Calculated properties

| Formula | Space group | Case | Functional | Surface energy γ [J m⁻²] |
|---|---|---|---|---|
| Nb15MoB16 | Cmm2 | (001) surface | r2SCAN | 3.4 |